Crystal & Functional & Remark & log10 of the rate constant of the forward reaction in s⁻¹ at 200 °C & log10 of the rate constant of the forward reaction in s⁻¹ at 300 °C & log10 of the rate constant of the forward reaction in s⁻¹ at 400 °C & Base-10 logarithm of the reverse reaction rate constant in s⁻¹ at 300 °C \\
\hline
reaction Ti(N(CH3)2)3(NH2)(Cp)* → Ti(HN(CH3)2)(N(CH3)2)2Cp(NH)* on N/Ti-terminated TiN(100) & harmonic transition-state theory on RPBE//rev-vdW-DF2 & further bonds break past the saddle & 13.0 & 13.1 & 13.1 & 5.1 \\